crystal	space group	method	result
Mn4N3	I4/mmm, #139	r²SCAN	magnetisation μ0M in r2SCAN 0.12 T
C40 VSi2	P6422	r²SCAN	magnetisation μ0M in r2SCAN 0.05 T
L10 PdCo	-	r²SCAN	magnetisation μ0M in r2SCAN 1.07 T; self-consistent anisotropy field in r2SCAN 2.3 T; self-consistent bound on the energy product in r2SCAN 229 kJ/m³; self-consistent magnetic hardness κ in r2SCAN 1.04
Fe5GeB2	I4/mcm, #140	r²SCAN	magnetisation μ0M in r2SCAN 1.65 T; self-consistent anisotropy field in r2SCAN -0.8 T; self-consistent bound on the energy product in r2SCAN 0 kJ/m³; self-consistent magnetic hardness κ in r2SCAN 0.00
AlCoFe6	R-3m, #166	r²SCAN	magnetisation μ0M in r2SCAN 2.10 T; self-consistent anisotropy field in r2SCAN 0.2 T; self-consistent bound on the energy product in r2SCAN 349 kJ/m³; self-consistent magnetic hardness κ in r2SCAN 0.24
Co3Fe2Mn	P4/mmm, #123	r²SCAN	magnetisation μ0M in r2SCAN 2.37 T
Ni15Fe4Li	P4/mmm, #123	r²SCAN	magnetisation μ0M in r2SCAN 1.22 T; self-consistent anisotropy field in r2SCAN -0.4 T; self-consistent bound on the energy product in r2SCAN 0 kJ/m³; self-consistent magnetic hardness κ in r2SCAN 0.00
Co4MgSc5	R-3m, #166	r²SCAN	magnetisation μ0M in r2SCAN 0.08 T
CuAl2-type diiron boride	-	r²SCAN	magnetisation μ0M in r2SCAN 1.97 T
Mn6FeZnN2	P4/mmm	r²SCAN	magnetisation μ0M in r2SCAN 0.00 T
Co4Fe5	I4/mmm, #139	r²SCAN	magnetisation μ0M in r2SCAN 2.42 T; self-consistent anisotropy field in r2SCAN 0.4 T; self-consistent bound on the energy product in r2SCAN 579 kJ/m³; self-consistent magnetic hardness κ in r2SCAN 0.27
Ga2Fe6B	P-62m, #189	r²SCAN	magnetisation μ0M in r2SCAN 1.67 T; self-consistent anisotropy field in r2SCAN 2.1 T; self-consistent bound on the energy product in r2SCAN 556 kJ/m³; self-consistent magnetic hardness κ in r2SCAN 0.79